First-principles data

BaCaNi4Ge2 in P-6m2, (11-20) surface, 10.2 Å film
functional: HSE
theoretical energy band gap: 0.00 eV

LiCu2AgCl4 in I-4
functional: HSE
theoretical energy band gap: 2.79 eV

Zr4IrGa in I422, (100) facet, 13.2 Å slab
functional: GGA-PBEsol
theoretical energy band gap: 0.00 eV

K2CuSb in Cmcm
functional: r²SCAN
theoretical energy band gap: 1.34 eV